Ga_Al at the 180° (112̄0) domain wall in wurtzite AlN, armchair inversion domain boundary, charge state 0, one defect per 107 Å² of wall area by r2SCAN+rVV10 → distance from Ga to its nearest bonded neighbor at the lowest-energy domain-wall site 1.94 Å, Bader charge on Ga at the lowest-energy domain-wall site 1.66 e, shortest bond length of Ga in the energetically favored domain 1.94 Å, Bader charge on Ga in the energetically favored domain 1.66 e